Computed values

CuMnZrS4 (Imma) / DFT-HSE06 / maximum atom-resolved spin moment 4.169 μ_B
tetragonal Ba6CaAu intermetallic (I4/mmm) / DFT-HSE06 / ΔEf -0.04 eV/atom
orthorhombic lanthanum nickel antimonide La2NiSb (Pnma) / HSE12 / cell volume per atom 27.7 A^3/atom
Hf6AlGaN (F-43m) / DFT-PBEsol / electronic DOS in a window of about ±0.2 eV centered on the Fermi energy 0.887 states/eV per atom
tetragonal Cs3O4F (I4/mmm), 2 GPa / DFT-r2SCAN / electronic DOS in a window of about ±0.2 eV centered on the Fermi energy 1.376 states/eV per atom
monoclinic SnCdAsSb (Cc), uniaxial strain ∥ [001]: -2% / DFT-r2SCAN / strain energy per atom 2.532 meV atom⁻¹ / σ (uniaxial, tension positive) -1.233 GPa
orthorhombic tantalum titanium vanadium oxide Ta2TiVO8 (Cmmm) / r2SCAN-L / total magnetic moment per atom 0.25 μB per atom
tetragonal nickel cadmium arsenide Ni5CdAs (P4/mmm) / DFT-PBEsol / electronic DOS in a window of about ±0.2 eV centered on the Fermi energy 0.884 states/eV per atom